Simulation summary

scandium indium sulfide ScInS2 [P63/mmc], biaxially strained by -1% in the (10-10) plane by DFT (LDA) -> conduction-band effective mass 0.40 m_0
Ti2Cu3 intermetallic [I4/mmm] by optB88-vdW -> DOS within ~0.2 eV of E_F 0.862 states/eV per atom, spin polarisation in the vicinity of the Fermi level -7.38 %, largest local spin magnetic moment μ_spin 0.303 μ_B
Mo5Ru3Ni2 [Cm], at 10 GPa by DFT-r2SCAN -> a 9.891 Å, unit-cell parameter b 2.673 Å, lattice parameter c 10.25 Å, mass per unit volume 11.05 g/cm^3, ⟨d_NN⟩ 2.560 Å
MoCr4Al intermetallic [F-43m], +1.5% strain along the [110] axis, no transverse cell relaxation by DFT-r2SCAN -> DOS within ~0.2 eV of E_F 0.555 states/eV per atom, E_strained − E_unstrained 3.415 meV atom⁻¹, uniaxial normal stress (compression negative) 5.538 GPa
LaZn2GaAl intermetallic [Imm2], biaxially strained by -0.5% in the (001) plane by DFT-PBEsol -> DOS within ~0.2 eV of E_F 0.281 states/eV per atom, E_strained − E_unstrained 0.404 meV atom⁻¹, mean in-plane normal stress in the tension-positive convention -0.565 GPa
Ga2In3P2Sb3 [C2] by DFT-r2SCAN -> volume per atom 28.6 A^3/atom
TiBr2Cl [Amm2], +1% biaxial strain in the (100) plane by DFT (LDA) -> theoretical lowest direct band-gap energy E_dir 0.172 eV
CrPt2 [Cm], on the lattice of CrIr2 by DFT-r2SCAN (remark: doubtful: the cells may be in different spin or electronic states, so their differences needn't come from the stated change) -> net magnetization 0.04 μ_B/atom
BaSnZr2O6 [Amm2] by HSE06@PBE -> theoretical lowest direct band-gap energy E_dir 4.505 eV
Ti3SbO2 [P-3m1] by MACE-MPA-0 (machine-learned potential) -> elastic constant C44 8.04 GPa, polycrystalline Poisson's ratio ν (Hill average) 0.441
MnTiBr6 [R-3] by DFT-PBEsol -> G_H 19.91 GPa, aggregate Young's modulus Y (VRH) 47.87 GPa, elastic constant C11 47.03 GPa, elastic constant C12 8.66 GPa, elastic constant C13 17.95 GPa, elastic constant C33 64.17 GPa
CoPtGeSi [P4mm] by MACE-MPA-0 (machine-learned potential) -> elastic constant C44 71.48 GPa, polycrystalline Poisson's ratio ν (Hill average) 0.358
cesium mercury telluride Cs2HgTe2 [C2/m] by AM05 (remark: doubtful: it includes the strain energy of another functional's geometry) -> formation energy per atom -0.85 eV atom⁻¹
Zr2N2Te [Immm], +1% biaxial strain in the (001) plane by AM05 -> median photon energy hν for optical transitions 3.631 eV
ZrMnZn3Hg intermetallic [R3m], +2.4% [0001] uniaxial strain by DFT-PBEsol -> a 4.990 Å, lattice parameter c 13.33 Å, mass per unit volume 9.407 g/cm^3, ⟨d_NN⟩ 2.643 Å, distance from mercury to the closest atom in its first coordination shell 2.626 Å, maximum distance from Hg to its first-shell neighbors 3.005 Å
CdLaSbS [R-3m] by DFT-PBEsol -> conduction-band effective mass 0.12 m_0
LiRb2AsF6 [Fm-3m], -3.6% strain along the [001] axis, no transverse cell relaxation by DFT-r2SCAN -> theoretical lowest direct band-gap energy E_dir 5.354 eV
C20Br14N4 [P-1], at 3 GPa by HSE06+D3 -> theoretical lowest direct band-gap energy E_dir 1.940 eV
Pt5InGe [P4/mmm], +1.5% biaxial strain in the (001) plane, other dimensions held by DFT-PBEsol -> DOS within ~0.2 eV of E_F 0.524 states/eV per atom, E_strained − E_unstrained 10.56 meV atom⁻¹, mean in-plane normal stress in the tension-positive convention 6.674 GPa
calcium lanthanum cobalt oxide CaLa2CoO6 [R-3] by DFT-PBEsol (remark: without LO-TO splitting) -> highest optical phonon frequency at Γ 667 1/cm
Cu2HgSnS2Se2 [C2] by GAM -> volume per atom 25.1 A^3/atom
orthorhombic perovskite TiCdO3 [Pnma], -1.6% [001] uniaxial strain by M08-SO -> optical absorption threshold at 10 per micron 7.388 eV, R at 589 nm 11.75 %, refractive index at a wavelength of 589 nm 2.043, optical constant k at λ = 589 nm 0.000, refractive index at a wavelength of 193 nm 2.496, optical constant k at λ = 193 nm 0.000
Ti2V3N5 [P-6m2] by DFT-r2SCAN -> DOS within ~0.2 eV of E_F 0.231 states/eV per atom, spin polarisation in the vicinity of the Fermi level -59.33 %, largest local spin magnetic moment μ_spin 0.642 μ_B
MgCa intermetallic [Pm-3m] by DFT-HSE06 -> longitudinal wave velocity of the polycrystalline aggregate 5.201 km s⁻¹, v_t (polycrystal) 2.981 km s⁻¹, θ_D from the mean sound velocity 311.7 K
ZnTi2N MAX phase, biaxially strained by -1% in the (0001) plane by vdW-DF-cx -> DOS within ~0.2 eV of E_F 0.588 states/eV per atom
Al6Ge5 [R-3c] by DFT-PBEsol -> θ_D from the mean sound velocity 396.6 K
NbSrNO2 [P4mm] by DFT-r2SCAN -> mass per unit volume 5.377 g/cm^3, ⟨d_NN⟩ 2.055 Å, a 3.943 Å, lattice parameter c 4.499 Å, smallest separation between any niobium atom and another atom 1.803 Å
Pd2AuAgSn4 intermetallic [P-3m1], with the lattice vectors of Pd2AuCuSn4 by LAK -> DOS within ~0.2 eV of E_F 0.331 states/eV per atom
C7H6N4Se [P-1] by r2SCAN+D3(BJ) -> volume per atom 10.7 A^3/atom
TiCo intermetallic [Pm-3m], -2.4% [111] uniaxial strain by BEEF-vdW (remark: doubtful) -> net magnetization 0.44 μ_B/atom
niobium sulfide NbS [P-6m2], +0.75% [1-100] uniaxial strain by r2SCAN+D3(BJ) -> DOS within ~0.2 eV of E_F 0.588 states/eV per atom, Fermi-surface average of v_F 5.845 10⁵ m/s, E_strained − E_unstrained 0.722 meV atom⁻¹, uniaxial normal stress (compression negative) 1.857 GPa
strontium iridium germanide Sr2IrGe [R3m] by DFT (LDA) -> theoretical band-gap energy 0.00 eV